DFT results

According to r²SCAN+rVV10, MoZn4In7Sn4Sb15Cl [P1] has a net magnetization of 0.00 μB/atom.